LAK on r2SCAN geometries run on amorphous phase of InGaZnO₄ (3 K/ps quench), O atom (bonded to 1 In, 1 Ga and 1 Zn; to 2 In, 1 Ga and 1 Zn without the defect; 3.17 Å from the defect) at interstitial H (charge +1; as a hydroxyl; nearest metals Zn at 2.4 Å, In at 2.6 Å, In at 2.7 Å, Zn at 2.9 Å and Zn at 3.0 Å) (remark: such values missed their lab check; a learned potential made the glass) finished: ¹⁷O C_Q = 4.92 MHz